L12 CrPt3 [Pm-3m] by LAK -> computed band gap 0.00 eV
Cd5Se8Sn3 [R-3m] by GGA-PBEsol -> computed band gap 0.00 eV